At the r2SCAN level, a Ru3Sb(111) slab (Pm-3m, no. 221) (9.0 Å thick film) shows an electronic DOS in a window of about ±0.2 eV centered on the Fermi energy of 1.532 states/eV per atom.
According to PBE, a sheet of ZrSnTe4 (P2/m) (1 layer) (remark: doubtful: the k-mesh, or the interpolation on it, may be too coarse) has an electronic DOS in a window of about ±0.2 eV centered on the Fermi energy of 0.322 states/eV per atom.
At the r²SCAN+rVV10 level, a 2D sheet of Se4SnTa (P2/m, no. 10) (number of layers: 1) shows an electronic DOS in a window of about ±0.2 eV centered on the Fermi energy of 0.403 states/eV per atom.
At the PBEsol level, the (11-20) surface of MoSiC2 (P3m1) (7.7 Å film) shows an electronic DOS in a window of about ±0.2 eV centered on the Fermi energy of 0.478 states/eV per atom.
According to PBEsol, an α-CNb2(100) slab (Pnma, no. 62) (21.7 Å thick film) has an electronic DOS in a window of about ±0.2 eV centered on the Fermi energy of 0.501 states/eV per atom.
At the LDA (VWN) level, a Cu(110) slab (Fm-3m, no. 225) (5.0 Å thick film) (remark: doubtful) shows an electronic DOS in a window of about ±0.2 eV centered on the Fermi energy of 0.376 states/eV per atom.
According to PBE, a hexagonal MoP(11-20) slab (4.9 Å thick film) (remark: doubtful) has an electronic DOS in a window of about ±0.2 eV centered on the Fermi energy of 0.388 states/eV per atom.
According to PBEsol, the (001) surface of V3Si4As2 (C222) (12.9 Å film) has an electronic DOS in a window of about ±0.2 eV centered on the Fermi energy of 0.592 states/eV per atom.
At the PBEsol level, a HfN2Zr(110) slab (P4/mmm, no. 123) (6.8 Å thick film) shows an electronic DOS in a window of about ±0.2 eV centered on the Fermi energy of 0.360 states/eV per atom.
At the vdW-DF-cx level, a 2D sheet of MoReS2Se2 (Cm, no. 8) (N = 2 layers) shows an electronic DOS in a window of about ±0.2 eV centered on the Fermi energy of 0.441 states/eV per atom.
According to PBEsol, Al2MnMo3 (P4mm, no. 99) has an electronic DOS in a window of about ±0.2 eV centered on the Fermi energy of 0.668 states/eV per atom, a G_VRH of 98.88 GPa, an E_VRH of 255.1 GPa, an elastic stiffness constant C11 of 340.0 GPa, an elastic stiffness constant C12 of 123.0 GPa and an elastic stiffness constant C13 of 154.4 GPa.
At the PW91 level, a CGe4Sn(11-20) slab (P3m1, no. 156) (5.8 Å thick film) shows an electronic DOS in a window of about ±0.2 eV centered on the Fermi energy of 0.214 states/eV per atom.
According to PBE, a hexagonal close-packed Al(10-10) slab (7.4 Å thick film) (remark: doubtful) has an electronic DOS in a window of about ±0.2 eV centered on the Fermi energy of 0.433 states/eV per atom.
At the LDA level, a BiInIr(110) slab (F-43m, no. 216) (9.1 Å thick film) shows an electronic DOS in a window of about ±0.2 eV centered on the Fermi energy of 0.558 states/eV per atom.
At the r²SCAN+rVV10 level, the (010) surface of Pt3NiSi4 (P21/m) (7.1 Å film) shows an electronic DOS in a window of about ±0.2 eV centered on the Fermi energy of 0.335 states/eV per atom.
At the revPBE level, a B33 NiZr(001) slab (Cmcm, no. 63) (6.1 Å thick film) shows an electronic DOS in a window of about ±0.2 eV centered on the Fermi energy of 1.080 states/eV per atom.
According to LDA, the (010) surface of PtNiGeSi (P21/m) (7.1 Å film) has an electronic DOS in a window of about ±0.2 eV centered on the Fermi energy of 0.537 states/eV per atom.
According to WC, AlNi2Y2 (Immm, no. 71) has an electronic DOS in a window of about ±0.2 eV centered on the Fermi energy of 0.737 states/eV per atom.
At the PBEsol level, NiAs-type PtSn (P6_3/mmc, no. 194) shows an electronic DOS in a window of about ±0.2 eV centered on the Fermi energy of 0.366 states/eV per atom and an avg. Fermi velocity vF of 9.674 10⁵ m/s.
According to optB88-vdW, a (100)-oriented slab of IrPtSi2 (roughly 7 angstroms thick, using the ordered phase's crystallographic axes, outermost iridium atoms replaced by nickel) has an electronic DOS in a window of about ±0.2 eV centered on the Fermi energy of 0.431 states/eV per atom.
At the SCAN level, IrMoO5 (Amm2, no. 38) shows an electronic DOS in a window of about ±0.2 eV centered on the Fermi energy of 0.237 states/eV per atom.
According to LDA, a B2 HgLi(110) slab (4.6 Å thick film) has an electronic DOS in a window of about ±0.2 eV centered on the Fermi energy of 0.572 states/eV per atom.
At the PBEsol level, Fe3PtNi2 (C2/m) shows an electronic DOS in a window of about ±0.2 eV centered on the Fermi energy of 0.608 states/eV per atom, a near-EF spin polarization of -39.77 % and a maximum local spin moment of 2.652 Bohr magnetons.
At the PBEsol level, a Ge2Si2TaTi(100) slab (C2, no. 5) (8.5 Å thick film) shows an electronic DOS in a window of about ±0.2 eV centered on the Fermi energy of 0.595 states/eV per atom.